Computed values

Ta3WC4 (P-1) (C2/m order with 42% unlike pairs) was studied in MACE-MPA-0 (machine-learned potential), where its E − E(C2/m order, 46% unlike pairs) equals 2.230 meV atom⁻¹.